r2SCAN+rVV10//rev-vdW-DF2 gives Si-terminated HfSi(210) (lattice constants b < c < a) with adsorbed SiHBr₂ (remark: the same calculation in rev-vdW-DF2 missed its lab check; some starts fell apart, so it may be short-lived) an E_form (ref. HBr(g), SiH₄(g), H₂(g)) of -3.51 eV. RPBE//rev-vdW-DF2 gives CH₃O on Ni(111) (remark: the same calculation in rev-vdW-DF2 missed its lab check) an E_form (ref. CH₄(g), H₂O(g), H₂(g)) of 1.36 eV. rev-vdW-DF2 predicts that Al(N(CH3)2)3Br adsorbed on Al/Sc-terminated Al3Sc(111) (remark: this method missed its lab check) has a formation energy relative to Al(s), HBr(g), CH₄(g), NH₃(g) and H₂(g) of 1.20 eV. rev-vdW-DF2 predicts that AlH₂(N(CH₃)₃) on RuAl(100) terminated by aluminum (remark: this method missed its lab check) has an E_f (vs. Al(s), CH₄(g), NH₃(g), H₂(g)) of 1.35 eV. RPBE//rev-vdW-DF2 gives CH₃CC adsorbed on the Si-terminated (112) surface of tetragonal MoSi₂ (remark: the same calculation in rev-vdW-DF2 missed its lab check; the surface itself rearranges) an E_form using CH₄ gas and H₂ gas as references of 3.90 eV. HSE06 (relaxed in HSE06) gives a-In-Ga-O (In:Ga = 2:1) containing an F_i defect (at a site where it rests at charge -1 as a fluoride ion, with F bonded to In at 2.12 Å, In at 2.29 Å, In at 2.38 Å, Fermi level at the conduction band minimum, against ½F2) (remark: a learned potential made the glass; not checked against measurements; one site in one model) an E_f (q = -1) of -2.80 eV. rev-vdW-DF2 gives the cyclo-C(CH₂CH₃)CH₂CHCHCHCH adsorption structure on Ru(0001) (remark: this method missed its lab check) an E_form using CH₄ gas and H₂ gas as references of 4.94 eV. HSE predicts that oxygen vacancy (V_O) close to the interface between amorphous SiO₂ and amorphous InGaZnO₄ (0.1 Å into the amorphous SiO2 from interface 2, at a site bonded to 2 In + 1 Si, Fermi level at the VBM of amorphous InGaZnO4, against O2 molecules) (remark: one site in one model; a nearby site is lower; a lower state of another sort isn't counted; not checked against measurements) has an E_f (q = +2) of 0.77 eV. optB88-vdW//rev-vdW-DF2 gives tailed-C7 adsorbed on Rh(211) (tailed-C7: a ring of six bare carbon atoms with a seventh on it) (remark: the same calculation in rev-vdW-DF2 missed its lab check) an E_form using CH₄ gas and H₂ gas as references of 11.72 eV. rev-vdW-DF2 predicts that adsorbed CHOH on β-phase Mo₂N(001) with a mixed Mo–N termination (remark: this method missed its lab check; the program warned about an electronic state; some starts fell apart, so it may be short-lived) has an E_form (ref. CH₄(g), H₂O(g), H₂(g)) of 1.03 eV. r2SCAN+rVV10//rev-vdW-DF2 predicts that CH₂OH on Co(0001) (remark: the same calculation in rev-vdW-DF2 missed its lab check) has an E_form (ref. CH₄(g), H₂O(g), H₂(g)) of 1.16 eV. r2SCAN+rVV10//rev-vdW-DF2 predicts that Hf(NH₂)Cl₄ on the Hf/N-terminated (100) surface of HfN (remark: the same calculation in rev-vdW-DF2 missed its lab check; the program warned about an electronic state) has an E_f (vs. Hf(s), HCl(g), NH₃(g), H₂(g)) of -12.38 eV. HSE predicts that low-density amorphous InGaZnO₄ (5.24 g/cm³) containing one interstitial O₂ molecule (at a site beside a void where it rests at charge 0 as a triplet O2 molecule, with O bonded to no metal, and O bonded to no metal, Fermi level at the conduction band minimum, against O2 gas) (remark: a learned potential made the glass; not checked against measurements, and a related check on crystals missed; without dispersion; one site in one model) has an E_f (q = 0) of 0.02 eV, an E_f (q = -1) of 0.29 eV and an E_f (q = -2) of -0.39 eV. r²SCAN predicts that N occupying the oxygen site in amorphous 2:1:2 In-Ga-Zn oxide (at an O site originally bonded to Zn at 1.88 Å, Ga at 2.07 Å, In at 2.16 Å, In at 2.34 Å, Fermi level at the conduction band minimum, against ½N2 and ½O2) (remark: a learned potential made the glass; not checked against measurements, and a related check on crystals missed; a single hole may be bound too weakly; one site in one model) has an E_f (q = 0) of 4.72 eV. rev-vdW-DF2 predicts that SiH2SiH2 adsorbed on Co/Si-terminated CoSi(100) (remark: this method missed its lab check) has an E_form using SiH₄ gas and H₂ gas as references of -2.16 eV. r2SCAN+rVV10//rev-vdW-DF2 predicts that the cyclo-CCHCH(O)CHCHCH adsorption structure on Ir(211) (remark: the same calculation in rev-vdW-DF2 missed its lab check) has an E_form (ref. H₂O(g), CH₄(g), H₂(g)) of 6.21 eV. HISS predicts that fluorine incorporated in place of oxygen in an amorphous In-Ga-O network (In-to-Ga ratio of 1 to 1) (at an O site originally bonded to Ga at 1.83 Å, In at 2.11 Å, In at 2.16 Å, Fermi level at the conduction band minimum, against ½F2 and ½O2) (remark: a learned potential made the glass; not checked against measurements; one site in one model; includes a lasting rearrangement of the glass) has an E_f (q = -1) of 0.28 eV. rev-vdW-DF2 predicts that atomic Si adsorbed on Si-terminated PtSi(011) (axes b < a < c) (remark: this method missed its lab check) has an E_form using SiH₄ gas and H₂ gas as references of 0.04 eV. rev-vdW-DF2 gives CHC adsorbed on Mo(110) with an O precoverage of 14.3 nm⁻² (1.12 nm² cell) (remark: this method missed its lab check on clean surfaces; the surface itself rearranges; the layer rearranges into a higher form than its reference, and a lower one may exist; the search may have missed a lower arrangement of the layer) an E_form using CH₄ gas and H₂ gas as references of 5.45 eV and an adsorption energy relative to that on the clean surface (positive = destabilized) of 4.40 eV. optB88-vdW//rev-vdW-DF2 gives Ti(CH3C(CH3)O) adsorbed on Si-terminated C49-TiSi2(021) (axes a < c < b) (remark: the same calculation in rev-vdW-DF2 missed its lab check) an E_f (vs. Ti(s), CH₄(g), H₂O(g), H₂(g)) of 0.12 eV. r2SCAN+rVV10//rev-vdW-DF2 predicts that SiH₂Cl adsorbed on the Si-terminated (112) surface of tetragonal WSi₂ (remark: the same calculation in rev-vdW-DF2 missed its lab check) has an E_form (ref. SiH₄(g), HCl(g), H₂(g)) of -1.80 eV. RPBE//rev-vdW-DF2 predicts that CH₃CCH₂ on the Al/Ir-terminated (110) surface of IrAl (remark: the same calculation in rev-vdW-DF2 missed its lab check) has an E_form using CH₄ gas and H₂ gas as references of 3.35 eV. HISS gives H interstitial (H_i) near the interface, m-HfO₂(001) on a-SiO₂ (0.6 Å into the monoclinic HfO2 from interface 2, bonded to 1 O at charge +2, bonded to 1 Hf + 1 Si at charge -1, Fermi level at the VBM of monoclinic HfO2, against H2 molecules) (remark: one site in one model; not checked against measurements) an E_f (q = +2) of -3.69 eV. RPBE//rev-vdW-DF2 gives adsorbed cyclo[C(CCH₃)CHCHCHCH] on the Si-terminated CoSi₂(111) surface (remark: the same calculation in rev-vdW-DF2 missed its lab check) an E_form using CH₄ gas and H₂ gas as references of 9.53 eV.